crystal; system; theory; mean length of the stretching bonds [Å]
low-cristobalite SiO2(101) (single-silanol coverage: 4.9 nm⁻²); band of the antisymmetric B-O stretch of OH bonded to B (one mode per cell) at the reacting site before the step B-O-H* + HfCl4 → B-O-HfCl3* + HCl (earlier: BCl3 binds at O-H and loses Cl as HCl, then H2O replaces the grafted group's Cl with OH, releasing HCl (twice)), lateral cell size 1.6 nm²; DFT-PBEsol; 1.378